Simulation summary

According to r²SCAN, an O atom (bonded to 2 Ga and 1 Zn; 3.11 Å from the defect) at an O vacancy (charge 0; the missing O was bonded to 1 Ga and 3 Zn; nearest metals Ga at 1.6 Å, Zn at 1.8 Å, Zn at 1.8 Å, Zn at 3.1 Å and Ga at 3.4 Å) in non-crystalline InGaZnO4 formed by cooling at 3 kelvin per picosecond (remark: such values missed their lab check; a learned potential made the glass; the sign means little, as η is near 1) has a quadrupole coupling C_Q of ¹⁷O of 5.18 MHz and a field-gradient asymmetry η of 0.90. According to r2SCAN+rVV10, SiH3Cl on the Si(100)-(2×1):Cl surface, one Cl on every dimer atom (not dissociated, surface concentration 0.85E14 cm-2) has a deformation energy of the surface of 0.00 eV, a deformation energy of the adsorbate of 0.00 eV, an interaction energy of the deformed adsorbate and surface of -0.20 eV, a nonlocal dispersion term of the adsorption energy of -0.13 eV, a zero-point energy change on adsorption of 0.02 eV and a highest harmonic wavenumber of the adsorbate of 2261 cm-1. According to transition-state theory on r2SCAN+rVV10, the reaction MoCl5 → MoCl4* + Cl* at a full inhibitor layer of C6H6 (bound by C6H6 → C6H5* + ½ H2; 2.6 per nm²), less one molecule per cell, on bare molybdenum(110) (10 Pa gas pressure, 1.54 nm² cell) (remark: not checked against measurements; no saddle was found; the product can fall back, so it assumes a further step that takes 1 s; the products lie above the transition state; with estimated vibrations) has a log10 of the net rate per site in s⁻¹, ignoring competing reactions (250 °C) of -2.4, a log10 of the net rate per site in s⁻¹, ignoring competing reactions (400 °C) of -1.9 and a log10 of the net rate per site in s⁻¹, ignoring competing reactions (550 °C) of -1.6. According to rev-vdW-DF2, Ti(C6H6)(NH2)* dissociation into Ti(C6H6)* and NH2* on the N/Ti-terminated TiN(100) surface (remark: this method missed its lab check) has an activation barrier from the adsorbed reactant of 1.52 eV. According to non-spin-polarized r2SCAN+rVV10//rev-vdW-DF2 in VASP, H2O* → OH* + H* on Mo5Si3(110) (remark: the same calculation in rev-vdW-DF2 missed its lab check; these minima needn't be the lowest) has a forward barrier from the local minimum just before the transition state of 0.552 eV and a reverse barrier from the local minimum just after the transition state of 0.884 eV. According to r2SCAN on HSE06 geometries, a gallium atom occupying an aluminum lattice site in alpha-alumina (charge -1, spin 1/2, about C3 symmetry, nucleus: O with 3 Al at 1.80 to 1.91 Å and 1 Ga at 2.00 Å, 2.0 Å from the atom with the most spin, mean of 3 alike) (remark: this charge is never the stable one) has a quadrupole coupling eQVzz/h of ¹⁷O of 1.87 MHz and a net spin on the atom (in its Voronoi cell) of 0.108 electrons. According to HSE06 ΔSCF on r2SCAN+rVV10 geometries, a C atom (in C5H9O2; bonded to 2 O and C) of reacted tBuCOOH (split into C5H9O2 (on Hf) and H (on O)) on hydroxyl-covered monoclinic HfO2(-111) with OH densities of 2.3 nm⁻² (terminal) and 2.3 nm⁻² (bridging) (coverage = 0.76/nm2) (remark: its lab check passed, but had no case like this; other products may be lower; less sure, as electrons probably drifted into a level that the hole pulls down) has a core-level C 1s binding energy (from the vacuum level of the adsorbate-free surface, calibrated to one measured line) of 293.85 eV. According to transition-state theory with Eckart tunneling on r2SCAN-D4//ωB97X-D3(BJ), the metathesis reaction BCl3 + AlH(CH3)2 → BHCl2 + Al(CH3)2Cl in the gas phase (remark: not checked against measurements; in ωB97M-V at 300 °C it's limited by collisions, so only an upper bound; overstated, as the saddle lies below the reactants) has a log10 of the rate constant in cm³ molecule⁻¹ s⁻¹ (100 °C, high-pressure limit) of -9.5, a log10 of the rate constant in cm³ molecule⁻¹ s⁻¹ (200 °C, high-pressure limit) of -9.4, a log10 of the rate constant in cm³ molecule⁻¹ s⁻¹ (300 °C, high-pressure limit) of -9.4 and a log10 of the rate constant in cm³ molecule⁻¹ s⁻¹ (400 °C, high-pressure limit) of -9.3.